Calculations on an O vacancy near the o-HfO2(100)/a-SiO2 interface (at a depth of 3.0 Å inside the orthorhombic HfO2, measured from interface 1, with 4 Hf nearest neighbours) with HSE06 (remark: one site in one model; a metastable level; this method missed its lab check) yield a thermodynamic charge-state transition energy (-1/-2) measured from the valence band top of amorphous SiO2 of 5.86 eV and a separation between the amorphous SiO2 conduction-band edge and the -1/-2 trap level, EC − Et of 1.61 eV.